NbSbO5 (space group Cc) by DFT-HSE06 => computed least direct gap 4.15 eV, computed band gap with spin-orbit coupling 4.16 eV, density 5.95 g/cm³, energy above competing phases 10 meV/atom
Mo8BS16Br3 (space group P-3) by DFT-HSE06 => computed least direct gap 2.11 eV
CaLu2Mg2Ti3O12 (space group I41/acd) by DFT-HSE06 => computed least direct gap 5.13 eV
SrBrF3 (space group P-6m2) by PBE0 => computed least direct gap 4.87 eV, computed band gap with spin-orbit coupling 4.70 eV, density 3.71 g/cm³, energy above competing phases 79 meV/atom